Simulation summary

- Sr2GdSbO6 (P21/c), (010) surface, ending in O over O and SrO: r²SCAN moment within spheres of topmost atoms (Gd) 6.74 μB
- SrMg2MnN4 (Pmn21), (010) surface, ending in Mg2N2 over N: r²SCAN surface energy 0.95 J/m²
- YbMn4Al8 (I4/mmm), (110) surface, terminated by half a layer of Mn over 2 Al: r²SCAN work function 4.32 eV
- Zr5Te4 (I4/m), (310) surface, ending in Te (out of ZrTe) over Zr, Te, Zr (out of ZrTe) and Zr: r²SCAN work function 3.49 eV
- cubic FeF3 (Pm-3m), (100) surface, terminated by half a layer of F over FeF2, from the bulk band edges: r2SCAN+U ionization energy 10.83 eV
- YPS4 (I41/acd), S_{i}, in the growth that favours it most: r2SCAN with HSE06 band edges (remark: further charges may be stable) formation energy with Fermi level at valence band top (charge +2) -0.41 eV, formation energy with Fermi level at valence band top (charge +1) 0.51 eV, formation energy with Fermi level at valence band top (charge 0) 1.36 eV, formation energy with Fermi level at valence band top (charge -2) 6.36 eV
- Ge2SeS (P21/m), F on S's site, in the growth that favours it most: r2SCAN+rVV10 with HSE06 band edges (remark: further charges may be stable) formation energy with Fermi level at valence band top (charge +1) 0.57 eV, formation energy with Fermi level at valence band top (charge 0) 1.50 eV, formation energy with Fermi level at valence band top (charge -1) 2.33 eV
- orthorhombic Bi2Se3, v_{Bi}, site 4c at 0.01 0.25 0.17, in the growth that favours it most: r2SCAN+rVV10 with HSE06 band edges formation energy with Fermi level at valence band top (charge -3) 3.33 eV
- Cu2ZnSnS4 (I-42m), N_{S}, in the growth that favours it most: r2SCAN with HSE06 band edges (remark: further charges may be stable) formation energy with Fermi level at valence band top (charge -1) 3.26 eV
- NiRu2Ga3 (Cmmm), (110) surface, ending in Ni over Ga and, on the other side, ending in Ga over Ru: r²SCAN mean surface energy 2.07 J/m², mean tensile surface stress averaged over directions 1.5 N/m
- Ag2In2SeS3 (C2), (001) surface, terminated by S over In, from the bulk band edges: r2SCAN+rVV10 ionization energy 5.96 eV
- monoclinic Ga2O3, Be_{Ga}–Fe_{Ga} center: PBE0 binding energy (positive if they attract) (Be_Ga(0) + Fe_Ga(+1) → Be_Ga–Fe_Ga(+1)) 0.36 eV, binding energy (positive if they attract) (Be_Ga(0) + Fe_Ga(0) → Be_Ga–Fe_Ga(0)) 0.16 eV, binding energy (positive if they attract) (Be_Ga(-1) + Fe_Ga(0) → Be_Ga–Fe_Ga(-1)) 0.06 eV, binding energy (positive if they attract) (Be_Ga(-1) + Fe_Ga(-1) → Be_Ga–Fe_Ga(-2)) -0.30 eV
- Na5CoO2S (P4/mmm), (100) surface, terminated by Na2S over Na3CoO2, from the bulk band edges: HSE ionization energy 3.86 eV
- RbF, F migration by the vacancy mechanism, rock-salt, charge +1: CCSD(T) embedded in RPA+ migration barrier (one hop, over the shortest distance, 3.99 Å) 0.65 eV
- La3Ir0.375Ta0.625O7 (Cmcm), random alloy: r²SCAN mean sizes of spin moments in atomic spheres (Ir) 0.80 μB
- HgCd4O5 (C2/m), (010) surface, ending in HgCd4O5 over HgCd4O5: r²SCAN surface energy 1.27 J/m²
- ScWO4 (Cmmm), (131) surface, terminated by O over O and ScW: r2SCAN+U surface energy 1.41 J/m²
- Ba2TiS4 (P21/m), Cr_{Ti}, in the growth that favours it most: r2SCAN+rVV10 with HSE06 band edges formation energy with Fermi level at valence band top (charge +2) -0.83 eV, formation energy with Fermi level at valence band top (charge +1) -0.52 eV, formation energy with Fermi level at valence band top (charge 0) 0.33 eV, formation energy with Fermi level at valence band top (charge -1) 2.65 eV, formation energy with Fermi level at valence band top (charge -2) 5.77 eV
- Rh5Ga2As (Pbam), (201) surface, terminated by RhGa over Rh: r²SCAN surface energy 1.66 J/m²
- Sr3Ga3Ge2SbO14 (P321), neutral v_{O}, site 2d at 1/3 2/3 0.81, O-rich: r²SCAN unrelaxed formation energy 4.14 eV, change of net moment 0.0 μB
- Cu2CdSiS4 (Pmn21), P_{Si}: r2SCAN with HSE06 band edges (remark: further charges may be stable) emission width at 300 K (hole capture at charge -1) 0.43 eV
- Ca3Ga2P4 (C2/c), Ga on Ca's site, site 4e at 0 0.1 0.25: DD-RSH-CAM (remark: further charges may be stable) transition level above valence band (+1/0) 0.69 eV, transition level below conduction band (+1/0) 1.15 eV, transition level above valence band (0/-1) 0.78 eV, transition level below conduction band (0/-1) 1.06 eV
- Ag2CdSiSe3S (Cm), electron self-trapping: r2SCAN+rVV10 (remark: no self-trapped carrier was found) trapping energy 0.00 eV
- Sr2O(CN2) (R-3m), v_{Sr}, in the growth that favours it most: r2SCAN with HSE06 band edges formation energy with Fermi level in mid gap 2.90 eV
- MgAl2TiO6 (R3), Si on Al's site, site 3a at 0 0 0.21: HSE transition level above valence band (+1/0) 4.55 eV, transition level below conduction band (+1/0) 0.69 eV
- La7Pd3 (P63mc), (10-11) surface, terminated by LaPd2 over 4 La and, on the other side, terminated by Pd over 3 La and 2 La: r²SCAN mean surface energy 0.90 J/m², mean tensile surface stress averaged over directions 0.6 N/m
- Gd2Au2Sn (P4/mbm), (110) surface, terminated by half a layer of Sn over Gd: r²SCAN tensile surface stress averaged over directions 0.3 N/m
- BaNb2O6 (Pbam), K_{Ba}: r2SCAN with HSE06 band edges unpaired electrons (charge +2) 1, unpaired electrons (charge +1) 0.00, unpaired electrons (charge 0) 1, unpaired electrons (charge -1) 0.00
- pyrite PtN2, C_{N}, in equilibrium with the phases into which the crystal would decompose: r2SCAN with HSE06 band edges formation energy with Fermi level in mid gap 0.19 eV
- ZnS (P3m1), Pm_{Zn}, site 1b at 1/3 2/3 0.38, in the growth that favours it most: r2SCAN with HSE06 band edges (remark: further charges may be stable) formation energy with Fermi level in mid gap 1.29 eV
- BiTaO4 (P-1), (01-1) surface, terminated by O over O and TaO, from the bulk band edges: HSE ionization energy 8.63 eV
- BaMnFeF7 (P21/c), (011) surface, terminated by F over F, half a layer of F and BaFeF, from the bulk band edges: HSE ionization energy 6.99 eV